Relaxed structures from a DFT study of interstitial He at the ⟨100⟩ edge dislocation in Mo (Im-3m)

They can include metastable forms and reference structures, such as a clean host or a free molecule. Learned potentials proposed many of the starting structures, and made any amorphous part.

The defect in the dipole's cell (HeMo588), relaxed in PBEsol with the first 380 atoms held:
589
Lattice="33.1361 0 0 0.0801 30.9729 2.2131 0 0 8.8525" pbc="T T T"
Mo 2.434 0.115 2.214
Mo 5.752 0.269 2.214
Mo 12.323 0.321 2.215
Mo 9.05 0.395 2.215
Mo 30.522 2.029 2.214
Mo 0.67 2.172 2.214
Mo 3.99 2.324 2.214
Mo 14.122 2.3 2.215
Mo 7.349 2.524 2.214
Mo 10.694 2.629 2.215
Mo 25.617 4.036 2.215
Mo 19.206 4.133 2.215
Mo 28.83 4.128 2.214
Mo 15.973 4.303 2.215
Mo 32.056 4.253 2.214
Mo 2.166 4.386 2.214
Mo 5.458 4.538 2.214
Mo 12.685 4.525 2.216
Mo 8.857 4.796 2.215
Mo 24.039 6.228 2.215
Mo 20.884 6.273 2.215
Mo 27.196 6.273 2.215
Mo 17.724 6.394 2.215
Mo 30.359 6.372 2.214
Mo 0.39 6.494 2.215
Mo 3.573 6.622 2.215
Mo 11.289 6.626 2.218
Mo 14.548 6.554 2.215
Mo 6.757 6.777 2.215
Mo 19.416 8.543 2.215
Mo 22.511 8.459 2.215
Mo 25.614 8.457 2.215
Mo 28.721 8.528 2.214
Mo 31.82 8.642 2.214
Mo 16.344 8.687 2.215
Mo 1.76 8.773 2.214
Mo 13.34 8.846 2.216
Mo 4.787 8.926 2.214
Mo 7.712 9.121 2.216
Mo 10.466 9.086 2.216
Mo 21.018 10.728 2.215
Mo 24.078 10.677 2.214
Mo 27.144 10.715 2.214
Mo 30.202 10.817 2.214
Mo 17.98 10.856 2.215
Mo 0.104 10.951 2.214
Mo 14.979 11.032 2.215
Mo 3.113 11.105 2.214
Mo 12.019 11.245 2.215
Mo 6.087 11.284 2.215
Mo 9.059 11.44 2.216
Mo 22.566 12.93 2.214
Mo 25.606 12.921 2.214
Mo 19.54 13.039 2.215
Mo 28.644 13.005 2.214
Mo 31.664 13.139 2.214
Mo 16.539 13.212 2.215
Mo 1.531 13.295 2.214
Mo 13.554 13.409 2.215
Mo 4.524 13.46 2.214
Mo 7.526 13.598 2.215
Mo 10.556 13.59 2.215
Mo 30.127 15.33 2.214
Mo 33.128 15.487 2.214
Mo 2.993 15.645 2.214
Mo 15.066 15.583 2.214
Mo 6.005 15.781 2.215
Mo 9.036 15.83 2.215
Mo 12.066 15.757 2.214
Mo 1.456 17.835 2.215
Mo 13.58 17.935 2.214
Mo 4.477 17.969 2.215
Mo 10.555 18.044 2.214
Mo 7.514 18.054 2.215
Mo 2.918 20.157 2.215
Mo 12.102 20.246 2.214
Mo 5.977 20.26 2.215
Mo 9.043 20.297 2.214
Mo 1.3 22.333 2.214
Mo 4.4 22.446 2.214
Mo 7.506 22.517 2.214
Mo 10.61 22.515 2.213
Mo 2.761 24.602 2.214
Mo 5.925 24.702 2.214
Mo 9.081 24.747 2.214
Mo 12.236 24.702 2.214
Mo 1.064 26.721 2.214
Mo 4.29 26.847 2.214
Mo 7.504 26.938 2.214
Mo 10.705 26.945 2.214
Mo 2.599 28.945 2.214
Mo 5.874 29.08 2.214
Mo 12.366 29.101 2.214
Mo 9.124 29.161 2.214
Mo 0.778 0.038 4.427
Mo 4.091 0.192 4.427
Mo 13.983 0.196 4.428
Mo 7.407 0.346 4.428
Mo 10.68 0.395 4.428
Mo 32.161 2.1 4.427
Mo 2.322 2.247 4.427
Mo 15.801 2.174 4.428
Mo 5.661 2.414 4.427
Mo 12.339 2.514 4.428
Mo 9 2.595 4.428
Mo 20.811 4.069 4.428
Mo 27.222 4.077 4.428
Mo 17.583 4.215 4.428
Mo 30.44 4.188 4.428
Mo 0.538 4.319 4.428
Mo 14.342 4.405 4.428
Mo 3.791 4.456 4.427
Mo 7.144 4.661 4.428
Mo 10.455 4.899 4.429
Mo 22.459 6.238 4.428
Mo 25.615 6.241 4.428
Mo 19.301 6.326 4.428
Mo 28.774 6.317 4.427
Mo 31.938 6.432 4.428
Mo 16.128 6.475 4.428
Mo 1.97 6.557 4.427
Mo 12.932 6.615 4.43
Mo 5.148 6.69 4.428
Mo 8.415 6.878 4.427
Mo 24.06 8.447 4.428
Mo 20.96 8.493 4.428
Mo 27.167 8.486 4.428
Mo 17.872 8.609 4.428
Mo 30.271 8.582 4.427
Mo 0.225 8.705 4.427
Mo 3.281 8.844 4.428
Mo 14.824 8.769 4.429
Mo 11.86 8.926 4.429
Mo 6.259 9.002 4.428
Mo 9.098 9.301 4.43
Mo 22.546 10.692 4.428
Mo 25.611 10.685 4.427
Mo 19.496 10.786 4.428
Mo 28.675 10.76 4.427
Mo 16.474 10.94 4.428
Mo 31.725 10.88 4.427
Mo 1.613 11.026 4.427
Mo 13.495 11.123 4.428
Mo 4.602 11.191 4.428
Mo 7.555 11.398 4.428
Mo 10.557 11.389 4.429
Mo 24.086 12.912 4.427
Mo 21.05 12.973 4.428
Mo 27.127 12.953 4.427
Mo 18.036 13.118 4.428
Mo 30.156 13.068 4.427
Mo 0.031 13.216 4.427
Mo 15.046 13.31 4.428
Mo 3.028 13.378 4.427
Mo 6.022 13.54 4.428
Mo 12.062 13.508 4.428
Mo 9.043 13.622 4.428
Mo 31.628 15.407 4.428
Mo 16.56 15.487 4.427
Mo 1.492 15.567 4.427
Mo 4.498 15.715 4.428
Mo 13.567 15.676 4.427
Mo 7.518 15.821 4.428
Mo 10.553 15.811 4.428
Mo 33.089 17.759 4.428
Mo 2.965 17.906 4.428
Mo 5.994 18.022 4.428
Mo 12.071 18.002 4.427
Mo 9.035 18.062 4.428
Mo 1.396 20.094 4.428
Mo 4.446 20.214 4.428
Mo 7.51 20.289 4.427
Mo 10.575 20.283 4.427
Mo 2.85 22.392 4.428
Mo 5.954 22.488 4.427
Mo 9.06 22.527 4.427
Mo 12.161 22.481 4.427
Mo 1.182 24.542 4.427
Mo 4.346 24.657 4.427
Mo 7.506 24.734 4.427
Mo 10.661 24.736 4.427
Mo 2.68 26.786 4.427
Mo 5.898 26.898 4.427
Mo 12.31 26.905 4.427
Mo 9.107 26.956 4.427
Mo 0.96 28.874 4.427
Mo 4.24 29.016 4.427
Mo 7.503 29.132 4.427
Mo 10.745 29.151 4.428
Mo 32.342 30.936 4.427
Mo 2.434 0.115 6.641
Mo 5.753 0.269 6.64
Mo 12.323 0.321 6.641
Mo 9.05 0.395 6.641
Mo 30.522 2.029 6.641
Mo 0.67 2.172 6.641
Mo 3.99 2.324 6.64
Mo 14.122 2.3 6.641
Mo 7.349 2.524 6.641
Mo 10.694 2.629 6.641
Mo 25.617 4.036 6.641
Mo 19.206 4.133 6.641
Mo 28.83 4.128 6.641
Mo 15.973 4.303 6.641
Mo 32.056 4.253 6.641
Mo 2.166 4.386 6.641
Mo 5.458 4.538 6.64
Mo 12.685 4.525 6.642
Mo 8.857 4.797 6.641
Mo 24.039 6.228 6.641
Mo 20.884 6.273 6.641
Mo 27.196 6.273 6.641
Mo 17.724 6.394 6.641
Mo 30.359 6.372 6.64
Mo 0.39 6.494 6.641
Mo 3.573 6.622 6.641
Mo 11.289 6.626 6.643
Mo 14.548 6.554 6.642
Mo 6.757 6.777 6.641
Mo 19.416 8.543 6.641
Mo 22.511 8.459 6.641
Mo 25.614 8.457 6.641
Mo 28.721 8.528 6.641
Mo 31.82 8.642 6.64
Mo 16.344 8.687 6.642
Mo 1.76 8.773 6.64
Mo 13.34 8.846 6.643
Mo 4.787 8.926 6.641
Mo 7.712 9.121 6.642
Mo 10.466 9.086 6.643
Mo 21.018 10.728 6.641
Mo 24.078 10.677 6.641
Mo 27.144 10.715 6.64
Mo 30.202 10.817 6.64
Mo 17.98 10.856 6.641
Mo 0.104 10.951 6.64
Mo 14.979 11.032 6.641
Mo 3.113 11.105 6.64
Mo 12.019 11.245 6.641
Mo 6.087 11.284 6.641
Mo 9.059 11.44 6.642
Mo 22.566 12.93 6.641
Mo 25.606 12.921 6.64
Mo 19.54 13.039 6.641
Mo 28.644 13.005 6.64
Mo 31.664 13.139 6.64
Mo 16.539 13.212 6.641
Mo 1.531 13.295 6.64
Mo 13.554 13.409 6.641
Mo 4.524 13.46 6.64
Mo 7.526 13.598 6.641
Mo 10.556 13.59 6.641
Mo 30.127 15.33 6.64
Mo 33.128 15.487 6.64
Mo 2.993 15.645 6.641
Mo 15.066 15.583 6.64
Mo 6.005 15.781 6.641
Mo 9.036 15.83 6.641
Mo 12.066 15.757 6.641
Mo 1.456 17.835 6.641
Mo 13.58 17.935 6.64
Mo 4.477 17.969 6.641
Mo 10.555 18.044 6.64
Mo 7.514 18.054 6.641
Mo 2.918 20.157 6.641
Mo 12.102 20.246 6.64
Mo 5.977 20.26 6.641
Mo 9.043 20.297 6.64
Mo 1.3 22.333 6.641
Mo 4.4 22.446 6.641
Mo 7.506 22.517 6.64
Mo 10.61 22.515 6.64
Mo 2.761 24.602 6.641
Mo 5.925 24.702 6.64
Mo 9.081 24.747 6.64
Mo 12.236 24.702 6.64
Mo 1.064 26.721 6.64
Mo 4.29 26.847 6.64
Mo 7.504 26.938 6.64
Mo 10.705 26.945 6.64
Mo 2.599 28.945 6.64
Mo 5.874 29.08 6.64
Mo 12.366 29.101 6.641
Mo 9.124 29.161 6.64
Mo 0.778 0.038 8.854
Mo 4.091 0.192 8.854
Mo 13.983 0.196 8.854
Mo 7.407 0.346 8.854
Mo 10.68 0.395 8.855
Mo 32.161 2.1 8.854
Mo 2.322 2.247 8.854
Mo 15.801 2.174 8.855
Mo 5.661 2.414 8.854
Mo 12.339 2.514 8.855
Mo 9 2.595 8.855
Mo 20.811 4.069 8.854
Mo 27.222 4.077 8.854
Mo 17.583 4.215 8.854
Mo 30.44 4.188 8.854
Mo 0.538 4.319 8.854
Mo 14.341 4.405 8.855
Mo 3.791 4.456 8.854
Mo 7.144 4.661 8.855
Mo 10.456 4.897 8.856
Mo 22.459 6.238 8.855
Mo 25.615 6.241 8.855
Mo 19.301 6.326 8.855
Mo 28.774 6.317 8.854
Mo 31.938 6.432 8.855
Mo 16.128 6.475 8.855
Mo 1.97 6.557 8.854
Mo 12.932 6.615 8.857
Mo 5.148 6.69 8.855
Mo 8.415 6.878 8.854
Mo 24.06 8.447 8.855
Mo 20.96 8.493 8.855
Mo 27.167 8.486 8.854
Mo 17.872 8.609 8.855
Mo 30.271 8.582 8.854
Mo 0.225 8.705 8.854
Mo 3.281 8.844 8.854
Mo 14.824 8.769 8.856
Mo 11.86 8.926 8.856
Mo 6.259 9.002 8.855
Mo 9.098 9.301 8.856
Mo 22.546 10.692 8.854
Mo 25.611 10.685 8.854
Mo 19.496 10.786 8.855
Mo 28.675 10.76 8.854
Mo 16.474 10.94 8.855
Mo 31.725 10.88 8.854
Mo 1.613 11.026 8.854
Mo 13.495 11.123 8.855
Mo 4.602 11.192 8.854
Mo 7.555 11.398 8.854
Mo 10.557 11.389 8.855
Mo 24.086 12.912 8.854
Mo 21.05 12.973 8.854
Mo 27.127 12.953 8.854
Mo 18.036 13.118 8.855
Mo 30.156 13.068 8.854
Mo 0.031 13.216 8.854
Mo 15.046 13.31 8.855
Mo 3.028 13.378 8.854
Mo 6.022 13.54 8.855
Mo 12.062 13.508 8.855
Mo 9.043 13.622 8.855
Mo 31.628 15.407 8.854
Mo 16.56 15.487 8.854
Mo 1.492 15.567 8.854
Mo 4.498 15.715 8.855
Mo 13.567 15.676 8.854
Mo 7.518 15.821 8.855
Mo 10.553 15.811 8.854
Mo 33.089 17.759 8.855
Mo 2.965 17.906 8.854
Mo 5.994 18.022 8.855
Mo 12.071 18.002 8.854
Mo 9.035 18.062 8.854
Mo 1.396 20.094 8.855
Mo 4.446 20.214 8.854
Mo 7.51 20.289 8.854
Mo 10.575 20.283 8.854
Mo 2.85 22.392 8.854
Mo 5.954 22.488 8.854
Mo 9.06 22.527 8.854
Mo 12.161 22.481 8.854
Mo 1.182 24.542 8.854
Mo 4.346 24.657 8.854
Mo 7.506 24.734 8.854
Mo 10.661 24.736 8.853
Mo 2.68 26.786 8.854
Mo 5.898 26.898 8.854
Mo 12.31 26.905 8.854
Mo 9.107 26.956 8.854
Mo 0.96 28.874 8.854
Mo 4.24 29.016 8.854
Mo 7.503 29.132 8.854
Mo 10.745 29.151 8.854
Mo 32.342 30.936 8.854
Mo 21.762 24.283 2.104
Mo 15.676 0.061 2.215
Mo 24.001 1.821 2.214
Mo 20.754 1.884 2.215
Mo 27.247 1.894 2.215
Mo 17.471 2.064 2.215
Mo 22.417 4.034 2.215
Mo 24.086 15.143 2.213
Mo 21.056 15.213 2.213
Mo 27.116 15.193 2.212
Mo 18.054 15.386 2.215
Mo 22.566 17.377 2.212
Mo 25.596 17.378 2.214
Mo 28.597 17.514 2.214
Mo 19.564 17.553 2.213
Mo 31.589 17.679 2.214
Mo 16.578 17.759 2.213
Mo 24.063 19.531 2.211
Mo 21.094 19.707 2.216
Mo 27.035 19.694 2.214
Mo 18.133 19.93 2.213
Mo 30.01 19.868 2.215
Mo 33.018 20.022 2.215
Mo 15.135 20.116 2.214
Mo 22.638 21.851 2.217
Mo 25.41 21.854 2.202
Mo 28.34 22.047 2.213
Mo 19.763 22.108 2.212
Mo 31.363 22.2 2.214
Mo 16.765 22.284 2.214
Mo 13.702 22.432 2.213
Mo 26.389 24.201 2.211
Mo 18.557 24.414 2.216
Mo 29.56 24.352 2.211
Mo 32.732 24.48 2.213
Mo 15.392 24.582 2.213
Mo 24.187 26.182 2.237
Mo 20.454 26.435 2.2
Mo 27.677 26.441 2.215
Mo 30.958 26.59 2.214
Mo 17.158 26.671 2.216
Mo 13.917 26.842 2.214
Mo 22.422 28.39 2.187
Mo 25.75 28.44 2.217
Mo 19.012 28.675 2.213
Mo 29.134 28.654 2.213
Mo 32.451 28.804 2.214
Mo 15.654 28.91 2.215
Mo 24.073 30.589 2.213
Mo 20.792 30.674 2.211
Mo 27.365 30.702 2.214
Mo 17.443 30.912 2.214
Mo 30.685 30.86 2.214
Mo 22.378 1.834 4.427
Mo 25.62 1.843 4.427
Mo 19.113 1.966 4.43
Mo 28.881 1.958 4.428
Mo 24.015 4.021 4.428
Mo 22.569 15.161 4.427
Mo 25.604 15.153 4.427
Mo 19.553 15.293 4.428
Mo 28.622 15.259 4.427
Mo 24.079 17.35 4.427
Mo 27.101 17.432 4.427
Mo 21.058 17.455 4.427
Mo 30.094 17.596 4.428
Mo 18.071 17.656 4.427
Mo 15.082 17.854 4.427
Mo 22.565 19.566 4.426
Mo 25.565 19.581 4.427
Mo 19.615 19.831 4.427
Mo 28.522 19.78 4.427
Mo 31.511 19.948 4.427
Mo 16.639 20.029 4.427
Mo 13.622 20.188 4.427
Mo 24.039 21.65 4.425
Mo 21.232 21.984 4.425
Mo 26.873 21.973 4.426
Mo 29.847 22.13 4.427
Mo 18.278 22.194 4.426
Mo 32.898 22.268 4.428
Mo 15.24 22.366 4.427
He 23.085 24.068 4.427
Mo 24.899 24.089 4.426
Mo 20.161 24.32 4.427
Mo 28.016 24.282 4.427
Mo 31.164 24.418 4.427
Mo 16.993 24.501 4.427
Mo 13.821 24.65 4.427
Mo 22.321 26.292 4.428
Mo 26.024 26.335 4.426
Mo 29.341 26.524 4.427
Mo 18.819 26.563 4.427
Mo 32.587 26.657 4.427
Mo 15.546 26.76 4.428
Mo 24.084 28.387 4.428
Mo 20.761 28.505 4.427
Mo 27.462 28.567 4.428
Mo 30.802 28.731 4.428
Mo 17.331 28.799 4.427
Mo 14.007 29.013 4.428
Mo 22.44 30.599 4.428
Mo 25.712 30.625 4.428
Mo 19.127 30.79 4.428
Mo 29.027 30.783 4.428
Mo 15.675 0.063 6.641
Mo 23.999 1.821 6.641
Mo 20.754 1.883 6.641
Mo 27.247 1.894 6.641
Mo 17.468 2.065 6.641
Mo 22.417 4.033 6.641
Mo 24.086 15.142 6.64
Mo 21.056 15.213 6.641
Mo 27.116 15.193 6.641
Mo 18.054 15.386 6.64
Mo 22.566 17.378 6.641
Mo 25.596 17.378 6.64
Mo 28.597 17.514 6.642
Mo 19.564 17.553 6.641
Mo 31.589 17.679 6.641
Mo 16.578 17.759 6.641
Mo 24.064 19.531 6.641
Mo 21.094 19.707 6.638
Mo 27.036 19.694 6.639
Mo 18.133 19.931 6.641
Mo 30.01 19.868 6.641
Mo 33.018 20.022 6.642
Mo 15.135 20.116 6.64
Mo 22.638 21.851 6.633
Mo 25.41 21.854 6.65
Mo 28.34 22.047 6.641
Mo 19.763 22.108 6.639
Mo 31.363 22.2 6.642
Mo 16.765 22.284 6.639
Mo 13.702 22.432 6.64
Mo 26.387 24.201 6.642
Mo 18.556 24.414 6.637
Mo 29.559 24.352 6.643
Mo 32.733 24.481 6.641
Mo 15.392 24.582 6.641
Mo 24.188 26.182 6.617
Mo 27.676 26.441 6.64
Mo 30.958 26.59 6.641
Mo 17.158 26.671 6.64
Mo 13.917 26.842 6.64
Mo 25.75 28.44 6.638
Mo 19.012 28.675 6.642
Mo 29.134 28.654 6.643
Mo 32.452 28.804 6.641
Mo 15.654 28.91 6.64
Mo 24.073 30.589 6.642
Mo 20.792 30.674 6.643
Mo 27.365 30.702 6.642
Mo 17.443 30.912 6.641
Mo 30.686 30.86 6.641
Mo 21.759 24.283 6.747
Mo 20.454 26.436 6.655
Mo 22.422 28.39 6.668
Mo 22.378 1.834 8.855
Mo 25.619 1.844 8.854
Mo 19.113 1.966 8.851
Mo 28.881 1.958 8.854
Mo 24.015 4.021 8.854
Mo 22.569 15.161 8.853
Mo 25.604 15.154 8.853
Mo 19.554 15.293 8.854
Mo 28.623 15.259 8.853
Mo 24.081 17.351 8.853
Mo 27.1 17.436 8.853
Mo 21.059 17.457 8.853
Mo 30.093 17.596 8.854
Mo 18.072 17.654 8.853
Mo 15.082 17.854 8.853
Mo 22.567 19.577 8.853
Mo 25.564 19.586 8.853
Mo 19.616 19.828 8.853
Mo 28.52 19.783 8.853
Mo 31.509 19.947 8.854
Mo 16.639 20.029 8.853
Mo 13.621 20.187 8.853
Mo 24.011 21.696 8.851
Mo 21.238 21.988 8.852
Mo 26.863 21.977 8.853
Mo 29.843 22.129 8.853
Mo 18.282 22.192 8.853
Mo 32.897 22.268 8.854
Mo 15.241 22.364 8.853
Mo 24.717 24.118 8.855
Mo 20.174 24.33 8.853
Mo 27.982 24.286 8.853
Mo 31.157 24.418 8.853
Mo 16.986 24.497 8.854
Mo 13.818 24.65 8.853
Mo 22.642 26.113 8.852
Mo 25.976 26.315 8.854
Mo 29.333 26.522 8.853
Mo 18.788 26.567 8.854
Mo 32.584 26.656 8.854
Mo 15.539 26.761 8.854
Mo 24.108 28.383 8.853
Mo 20.771 28.48 8.854
Mo 27.454 28.559 8.854
Mo 30.801 28.73 8.854
Mo 17.322 28.802 8.854
Mo 14.006 29.013 8.854
Mo 22.438 30.607 8.854
Mo 25.716 30.627 8.854
Mo 19.131 30.786 8.854
Mo 29.026 30.781 8.854

The defect in the perfect supercell (HeMo252), relaxed in PBEsol with the first 40 atoms held:
253
Lattice="21.9088 0 0 10.9544 19.9182 0 0 0 8.8525" pbc="T T T"
Mo 10.954 2.213 0
Mo 9.39 4.426 0
Mo 12.519 4.426 0
Mo 7.825 6.639 0
Mo 10.954 6.639 0
Mo 14.084 6.639 0
Mo 18.779 8.853 0
Mo 25.039 8.853 0
Mo 20.344 11.066 0
Mo 23.474 11.066 0
Mo 21.909 13.279 0
Mo 21.909 17.705 0
Mo 10.954 0 2.213
Mo 10.954 4.426 2.213
Mo 9.39 6.639 2.213
Mo 12.519 6.639 2.213
Mo 17.214 8.853 2.213
Mo 26.604 8.853 2.213
Mo 21.909 11.066 2.213
Mo 21.909 15.492 2.213
Mo 10.954 2.213 4.426
Mo 9.39 4.426 4.426
Mo 12.519 4.426 4.426
Mo 7.825 6.639 4.426
Mo 10.954 6.639 4.426
Mo 14.084 6.639 4.426
Mo 18.779 8.853 4.426
Mo 25.039 8.853 4.426
Mo 20.344 11.066 4.426
Mo 23.474 11.066 4.426
Mo 21.909 13.279 4.426
Mo 21.909 17.705 4.426
Mo 10.954 0 6.639
Mo 10.954 4.426 6.639
Mo 9.39 6.639 6.639
Mo 12.519 6.639 6.639
Mo 17.214 8.853 6.639
Mo 26.604 8.853 6.639
Mo 21.909 11.066 6.639
Mo 21.909 15.492 6.639
Mo 3.138 0.015 0.002
Mo 6.264 0.002 0
Mo 9.391 0.001 -0.001
Mo 12.518 0.001 0.001
Mo 15.644 0.003 0
Mo 18.771 0.013 -0.001
Mo 1.575 2.241 -0.001
Mo 4.698 2.219 0.002
Mo 7.827 2.216 0
Mo 14.082 2.215 -0.001
Mo 17.21 2.219 0.001
Mo 20.334 2.242 0
Mo 3.135 4.435 0
Mo 6.263 4.428 -0.001
Mo 15.647 4.427 -0.001
Mo 18.773 4.435 0
Mo 21.908 4.438 -0.001
Mo 4.695 6.641 0
Mo 17.214 6.642 -0.001
Mo 20.343 6.647 0
Mo 23.475 6.646 -0.001
Mo 9.39 8.85 0.001
Mo 6.26 8.852 0
Mo 12.519 8.85 0.001
Mo 15.649 8.852 0
Mo 21.909 8.855 0
Mo 7.824 11.061 0.001
Mo 10.954 11.062 0.002
Mo 14.085 11.062 0.002
Mo 17.215 11.064 0
Mo 26.603 11.065 0
Mo 9.387 13.269 0
Mo 12.523 13.269 0.001
Mo 15.654 13.271 0
Mo 18.782 13.277 0
Mo 25.035 13.277 0
Mo 28.164 13.269 0
Mo 10.953 15.471 0.004
Mo 17.222 15.487 0.001
Mo 20.346 15.492 0
Mo 23.471 15.491 0
Mo 26.596 15.487 0
Mo 18.785 17.705 0
Mo 25.033 17.705 -0.001
He 10.948 18.246 0.549
Mo 1.578 0.011 2.221
Mo 4.702 0.002 2.211
Mo 7.827 0.001 2.213
Mo 14.082 0.001 2.213
Mo 17.207 0.001 2.212
Mo 20.33 0.011 2.223
Mo 3.134 2.221 2.215
Mo 6.263 2.216 2.213
Mo 9.391 2.213 2.213
Mo 12.518 2.213 2.213
Mo 15.647 2.215 2.213
Mo 18.775 2.222 2.214
Mo 21.909 2.23 2.225
Mo 4.697 4.429 2.213
Mo 7.826 4.427 2.214
Mo 14.083 4.427 2.213
Mo 17.212 4.429 2.213
Mo 20.341 4.435 2.214
Mo 23.475 4.434 2.214
Mo 6.261 6.64 2.213
Mo 15.648 6.64 2.213
Mo 18.778 6.643 2.214
Mo 21.909 6.643 2.213
Mo 25.04 6.644 2.214
Mo 7.825 8.85 2.213
Mo 10.955 8.851 2.214
Mo 14.085 8.85 2.214
Mo 20.344 8.855 2.213
Mo 23.474 8.855 2.213
Mo 6.259 11.063 2.215
Mo 9.39 11.061 2.214
Mo 12.52 11.061 2.214
Mo 15.65 11.062 2.214
Mo 18.78 11.065 2.212
Mo 25.038 11.065 2.213
Mo 7.822 13.272 2.212
Mo 10.954 13.275 2.22
Mo 14.087 13.271 2.215
Mo 17.217 13.276 2.214
Mo 20.345 13.278 2.213
Mo 23.472 13.279 2.213
Mo 26.601 13.275 2.214
Mo 9.38 15.48 2.214
Mo 12.531 15.48 2.214
Mo 15.658 15.488 2.213
Mo 18.783 15.491 2.213
Mo 25.035 15.491 2.213
Mo 28.16 15.488 2.213
Mo 14.094 17.703 2.227
Mo 17.218 17.705 2.216
Mo 20.345 17.705 2.213
Mo 23.472 17.705 2.214
Mo 26.599 17.704 2.215
Mo 29.725 17.702 2.224
Mo 10.953 17.659 2.372
Mo 3.136 0.004 4.429
Mo 6.264 0.002 4.426
Mo 9.391 0 4.426
Mo 12.517 0 4.426
Mo 15.645 0.001 4.426
Mo 18.773 0.003 4.429
Mo 21.909 0.017 4.439
Mo 1.567 2.217 4.425
Mo 4.699 2.216 4.425
Mo 7.827 2.214 4.426
Mo 14.082 2.214 4.426
Mo 17.209 2.216 4.425
Mo 20.34 2.218 4.425
Mo 3.131 4.431 4.425
Mo 6.262 4.428 4.426
Mo 15.647 4.428 4.426
Mo 18.777 4.43 4.426
Mo 21.909 4.436 4.426
Mo 4.695 6.64 4.426
Mo 17.214 6.641 4.426
Mo 20.343 6.645 4.426
Mo 23.474 6.645 4.426
Mo 12.519 8.85 4.427
Mo 6.261 8.852 4.426
Mo 9.389 8.85 4.427
Mo 15.649 8.852 4.426
Mo 21.909 8.856 4.426
Mo 7.823 11.06 4.427
Mo 10.955 11.062 4.429
Mo 14.086 11.061 4.427
Mo 17.215 11.064 4.426
Mo 26.602 11.063 4.426
Mo 9.388 13.271 4.426
Mo 12.522 13.271 4.427
Mo 15.652 13.275 4.426
Mo 18.782 13.277 4.426
Mo 25.036 13.277 4.425
Mo 28.165 13.275 4.426
Mo 10.954 15.476 4.446
Mo 14.089 15.484 4.428
Mo 17.22 15.489 4.426
Mo 20.346 15.492 4.426
Mo 23.472 15.492 4.427
Mo 26.597 15.489 4.426
Mo 29.728 15.483 4.428
Mo 12.532 17.701 4.447
Mo 15.657 17.706 4.423
Mo 18.785 17.705 4.426
Mo 25.033 17.705 4.426
Mo 28.161 17.706 4.425
Mo 31.286 17.702 4.448
Mo 1.577 0.003 6.636
Mo 4.704 0.003 6.639
Mo 7.828 0.002 6.639
Mo 14.08 0.001 6.639
Mo 17.204 0.003 6.641
Mo 20.332 0.004 6.636
Mo 3.133 2.221 6.636
Mo 6.263 2.216 6.638
Mo 9.39 2.214 6.639
Mo 12.518 2.214 6.639
Mo 15.646 2.216 6.638
Mo 18.776 2.22 6.636
Mo 21.909 2.235 6.626
Mo 4.698 4.43 6.639
Mo 7.826 4.427 6.639
Mo 14.082 4.427 6.639
Mo 17.211 4.43 6.639
Mo 20.34 4.436 6.638
Mo 23.476 4.435 6.637
Mo 6.261 6.64 6.639
Mo 15.649 6.64 6.638
Mo 18.778 6.644 6.638
Mo 21.909 6.645 6.638
Mo 25.04 6.644 6.637
Mo 7.824 8.85 6.64
Mo 10.954 8.85 6.64
Mo 14.084 8.851 6.641
Mo 20.344 8.855 6.639
Mo 23.474 8.855 6.639
Mo 6.258 11.062 6.638
Mo 9.389 11.061 6.64
Mo 12.52 11.062 6.64
Mo 15.65 11.062 6.638
Mo 18.78 11.065 6.639
Mo 25.038 11.066 6.639
Mo 7.821 13.271 6.639
Mo 10.955 13.273 6.644
Mo 14.088 13.271 6.64
Mo 17.219 13.274 6.639
Mo 20.346 13.278 6.639
Mo 23.472 13.278 6.639
Mo 26.599 13.274 6.639
Mo 9.386 15.476 6.633
Mo 12.524 15.477 6.635
Mo 15.66 15.485 6.637
Mo 18.783 15.49 6.638
Mo 25.035 15.49 6.638
Mo 28.159 15.485 6.637
Mo 10.953 17.705 6.631
Mo 14.109 17.701 6.63
Mo 17.223 17.703 6.636
Mo 20.345 17.705 6.639
Mo 23.471 17.705 6.639
Mo 26.593 17.704 6.637
Mo 29.707 17.699 6.627
Mo 21.91 0.156 8.806
Mo 12.669 17.654 8.807
Mo 31.148 17.651 8.805
Mo 14.104 15.469 8.852
Mo 29.711 15.47 8.85
Mo 15.674 17.704 8.851
Mo 28.144 17.702 8.851
